Calculated properties

Task: estimate the r2SCAN+rVV10 result for triclinic Tl6ThI10 in P-1.
Answer: calculated minimum direct energy gap 2.83 eV

Task: estimate the HSEsol result for orthorhombic HfIBr2 in Amm2.
Answer: calculated minimum direct energy gap 0.96 eV, ρ_calc 5.40 g/cm3 and decomposition energy (negative if stable) 1 meV atom⁻¹

Q: What does HSE06 hybrid DFT give for rocksalt CuI?
A: The calculated minimum direct energy gap is 3.13 eV.
In the lab, CuI (sphalerite, F-43m) shows a band gap of 3.06 eV (298 K).

Q: What does HSE06 hybrid DFT give for NaNbS2 in P63/mmc?
A: The calculated minimum direct energy gap is 1.83 eV.

Task: estimate the HSE06 hybrid DFT result for LuAgS2 in I41md.
Answer: calculated minimum direct energy gap 3.29 eV

Q: What does r2SCAN+U give for monoclinic NiV2O6 in C2/m?
A: The calculated minimum direct energy gap is 2.66 eV.

Q: What does r2SCAN+rVV10 give for hexagonal RbNiI3 in P63/mmc?
A: The calculated minimum direct energy gap is 1.19 eV.

Q: What does r2SCAN meta-GGA give for monoclinic NaLu2HF6 in C2/m?
A: The calculated minimum direct energy gap is 5.90 eV.

Task: estimate the HSE06 hybrid DFT result for monoclinic Ba2PbWO6 in P21/c.
Answer: calculated minimum direct energy gap 3.01 eV

Task: estimate the HSE06 hybrid DFT result for triclinic Li2ZnB2O5 in P1.
Answer: calculated minimum direct energy gap 5.74 eV

Task: estimate the HSEsol result for tetragonal Li2InGaTe4 in I-4.
Answer: calculated minimum direct energy gap 2.47 eV, ρ_calc 4.82 g/cm3 and decomposition energy (negative if stable) 1 meV atom⁻¹

Q: What does HSE06 hybrid DFT give for tetragonal SmBi2O4Cl in P4/mmm (remark: 4f levels left out)?
A: The calculated minimum direct energy gap is 2.68 eV.

Q: What does HSE06 hybrid DFT give for monoclinic Lu2Sc2N2S3 in C2/m?
A: The calculated minimum direct energy gap is 2.57 eV, the ρ_calc is 5.57 g/cm3 and the decomposition energy (negative if stable) is 104 meV atom⁻¹.

Q: What does r2SCAN+rVV10 give for tetragonal Cs2RbCaCl5 in P4/mmm?
A: The calculated minimum direct energy gap is 5.29 eV.

Task: estimate the HSE06 hybrid DFT result for monoclinic Li2ZnGeO4 in Pc.
Answer: calculated minimum direct energy gap 5.09 eV

Q: What does HSE06 hybrid DFT give for tetragonal NaLiSO4 in I-4?
A: The calculated minimum direct energy gap is 7.79 eV, the ρ_calc is 2.38 g/cm3 and the decomposition energy (negative if stable) is 22 meV atom⁻¹.
Experiment gives NaLiSO4 (hexagonal, P31c) a density of 2.54 g/cm³.

Task: estimate the r2SCAN meta-GGA result for triclinic FeReO4 in P-1.
Answer: calculated minimum direct energy gap 0.71 eV

Task: estimate the HSE06 hybrid DFT result for orthorhombic Tl4WO5 in Aea2.
Answer: calculated minimum direct energy gap 2.47 eV

Task: estimate the GGA-PBE result for Li2CrO4 in I-42m.
Answer: calculated minimum direct energy gap 2.93 eV

Q: What does HSE06 hybrid DFT give for triclinic NaTl2Fe3O6 in P1?
A: The calculated minimum direct energy gap is 3.46 eV.

Q: What does HSE06 hybrid DFT give for orthorhombic K2NaLaAs2 in Ibam?
A: The calculated minimum direct energy gap is 1.66 eV.

Task: estimate the r2SCAN meta-GGA result for rhombohedral Zn2Ni3TeO8 in R-3m.
Answer: calculated minimum direct energy gap 0.45 eV

Task: estimate the HSE06 hybrid DFT result for PbZrO3 in R3c.
Answer: calculated minimum direct energy gap 4.00 eV

Q: What does r2SCAN meta-GGA give for trigonal CaMn2N2 in P-3m1?
A: The calculated minimum direct energy gap is 0.50 eV.